Task: estimate the DFT (r2SCAN) result for a complex of O-site N and Si-site Mg in alpha-quartz silicon dioxide (P3_221) (most stable configuration of each charge state) (remark: the supercell may bias an open shell's anisotropy; not checked against measurements).
Answer: minimum eigenvalue of the elastic dipole tensor P(q = +2), electron chemical potential at the VBM (positive for a defect that expands the host) -3.6 eV, intermediate principal value of the force dipole tensor (elastic dipole, positive for dilation of the crystal) in the +2 charge state, E_F at the valence band top -0.1 eV and largest eigenvalue of the defect force-dipole tensor at charge +2, with the Fermi level at the valence band edge (positive when the defect expands the lattice) 7.6 eV

Task: estimate the DFT (r2SCAN) result for a complex of the H interstitial and C-site N in 4H-silicon carbide (most stable configuration of each charge state) (remark: not checked against measurements).
Answer: algebraically smallest eigenvalue of P_ij, the elastic dipole tensor, in the 0 charge state (positive if the crystal expands) -2.9 eV, second-largest principal component of the elastic dipole tensor for charge state 0 (positive if the defect expands the lattice) 0.5 eV and highest principal component of the elastic dipole tensor, P_max (charge state 0, positive for expansion of the host) 2.1 eV

Q: What does DFT (r2SCAN) give for C on O's site next to Si on Al's site in α-Al2O3 (R-3c) (in its lowest form at each charge) (remark: not checked against measurements)?
A: The minimum eigenvalue of the elastic dipole tensor P(q = -1), electron chemical potential at the VBM (positive for a defect that expands the host) is 1.4 eV, the intermediate principal value of the force dipole tensor (elastic dipole, positive for dilation of the crystal) in the -1 charge state, E_F at the valence band top is 9.7 eV and the largest eigenvalue of the defect force-dipole tensor at charge -1, with the Fermi level at the valence band edge (positive when the defect expands the lattice) is 13.3 eV.

Q: What does DFT (r2SCAN) give for Au on Si's site next to Sn on Si's site in diamond cubic Si (Fd-3m) (in its lowest form at each charge) (remark: the spin is unsure)?
A: The minimum eigenvalue of the elastic dipole tensor P(q = +1), electron chemical potential at the VBM (positive for a defect that expands the host) is 2.4 eV, the intermediate principal value of the force dipole tensor (elastic dipole, positive for dilation of the crystal) in the +1 charge state, E_F at the valence band top is 4.0 eV and the largest eigenvalue of the defect force-dipole tensor at charge +1, with the Fermi level at the valence band edge (positive when the defect expands the lattice) is 18.6 eV.